Computed values

HSEsol+SOC run on HfZrTiTe6 (space group P312) finished: theoretical bandgap energy = 0.0 eV
HSE06+D3(BJ) run on Th3Te3H3IBr2 (space group Cm), on the lattice of Th3Se3H3IBr2 finished: theoretical bandgap energy = 2.3 eV